Calculated properties

r2SCAN run on tetragonal Sc3Ag2Hg [P4/mmm, No. 123] finished: calculated density = 7.475 g/cm³, ⟨dNN⟩ = 2.970 Å, cell parameter a = 3.439 Å, unit-cell edge length c = 10.35 Å, avg. NN distance at the Ag site (8 neighbors) = 2.963 Å
PBEsol run on cubic Ni2SiGe [Fm-3m, No. 225], at a pressure of 12 GPa finished: volume per atom = 11.1 Å^3/atom